crystal & space group & functional & remark & result \\
\hline
Al1 Au1 O2 & No. 123 & LDA & doubtful & DOS within ~0.2 eV of EF 0.315 states/eV per atom \\
Ba1 Hf2 O6 Sn1 & No. 25 & MACE-MPA-0 (machine-learned potential) & - & mean atomic volume 14.8 Å³/atom \\